Simulation summary

DFT-r2SCAN predicts that orthorhombic SrMgAuSiGe [C2221] has a mean distance from Ge to its 5 nearest neighbours of 2.669 Å.